{"compound": "the reaction WO2Cl* → WOCl* + O* on Si-terminated tetragonal WSi2(112)", "method": "rev-vdW-DF2", "remark": "this method puts whole depositions too far uphill; the surface itself rearranges", "reaction energy (each species adsorbed separately) [eV]": 0.05}